Computed values

compound, space group, functional, result
orthorhombic SmRhIn2, Cmcm, DFT-r2SCAN, reflectance at a wavelength of 450 nm 52 %; reflectance at a wavelength of 550 nm 48 %; reflectance at a wavelength of 633 nm 51 %; reflectance at a wavelength of 650 nm 52 %
tetragonal Hf4TiZn3, P4/mmm, DFT-r2SCAN, density of states at the Fermi level 0.66 per eV per atom
triclinic MgMn4Si8O22, P-1, r2SCAN+U, volume 11.8 Å³/atom
monoclinic Na3MnBr6, C2/c, r2SCAN+U+rVV10 shifted to the HSE06 gap, computed energy difference ΔE (absorption onset minus band gap) 0.13 eV; direct absorption onset at α = 10 μm⁻¹ 1.65 eV; direct absorption coefficient at 589 nm 15 per μm; photovoltaic efficiency limit of a 0.5 μm film from direct optical transitions 21.7 %